Simulation summary

Crystal  Symmetry  System  Method  Remark  Result
zinc-blende GeSi  F-43m  La on Ge's site, ordered model, charge -1, La relaxed off the site, like an interstitial beside a vacancy, no free-carrier scattering  HSE06 (partly with r2SCAN force constants) + T-matrix and Boltzmann transport  the same calculation in r2SCAN missed its lab check on dopants that give free carriers; from a small supercell, whose images affect the defect strongly; the real, disordered material conducts heat much less well; rough, as an atom is too loosely held to be harmonic  phononic thermal conductivity at 300 K with 1 × 10¹⁷ defects per cubic centimeter 129 W/mK; phononic thermal conductivity at 300 K with 1 × 10¹⁸ defects per cubic centimeter 111 W/mK; lattice thermal conductivity at 300 K for a defect concentration of 1 × 10¹⁹ cm⁻³ 63.7 W/mK; κph (T = 300 K, N_def = 1 × 10²⁰ cm⁻³) 22.3 W/mK
hydrogen interstitial defect in amorphous In-Sn-Zn oxide of metal composition In:Sn:Zn = 3:1:2  -  145-atom supercell, sample 1, EF at the CBM, referenced to ½H2  r²SCAN  a learned potential made the glass; the activation energy is too high, to judge by measurements  sum of the lowest formation energy and the long-range migration barrier, charge +1 -0.29 eV
an isolated pair of neutral B and Nb atoms  -  lowest electronic state found, relative to the separate atoms  scalar-relativistic Hartree-Fock  not checked against measurements  E_int at R = 0.125 Å 9548.6 eV; E_int at R = 0.15 Å 6895.9 eV; E_int at R = 0.2 Å 4028.0 eV; E_int at R = 0.25 Å 2620.3 eV; E_int at R = 0.3 Å 1774.7 eV; E_int at R = 0.35 Å 1221.9 eV
non-crystalline In–Ga–Zn oxide with [In]:[Ga]:[Zn] = 1:3:6  -  Zn atom (bonded to 4 O at 1.90 to 2.07 Å), pristine, quenched model 4  HSE06 on r2SCAN geometries  such values missed their lab check; a learned potential made the glass; the sign means little, as η is near 1  electric quadrupole interaction constant C_Q(⁶⁷Zn) 21.6 MHz
bare W(110) surface  -  ordered monolayer of the amine C4H11N (R-NH2 → RNH2*, R = butyl), 1-molecule cell, 4.72 molecules/nm²  optB88-vdW on rev-vdW-DF2 geometries  not checked against measurements; noisy by about 0.05 eV  bare-substrate work function 5.07 eV
α-Si3N4  P31c  In on Si's site, on the 6c site with 4 N neighbours at a mean 1.74 Å  r2SCAN with HSE06 band edges  an unsure finite-size correction; the carriers may be the host's own; a charge may not be stable; the host's gap may be too narrow; this method missed its lab check  (3−/1−) thermodynamic transition level above the valence band edge 5.68 eV; (3−/1−) thermodynamic transition level below the conduction band edge 0.45 eV
gas-phase reaction SiMe3(NiPr2) → SiMe3(NHiPr) + propene  -  -  CCSD(T)//PBE0-D3(BJ)  not checked against measurements  enthalpy change of the reaction at 298 K 53.1 kJ/mol
a-InGaO (In:Ga = 1:2)  -  O atom (neighbours Ga at 1.90 Å (which has 4 O), Ga at 2.06 Å (5 O), Ga at 2.09 Å (5 O), In at 2.32 Å (6 O); 2.08 Å from the defect) at an O vacancy holding one H (charge +1; as H on metal; the missing O was bonded to 1 In and 3 Ga; nearest metals Ga at 2.1 Å, Ga at 2.1 Å, In at 2.2 Å, Ga at 2.4 Å and Ga at 3.2 Å)  HSE06 on r2SCAN geometries  such values missed their lab check; a learned potential made the glass  ¹⁷O QCC (C_Q) 3.30 MHz; quadrupole asymmetry parameter η 0.30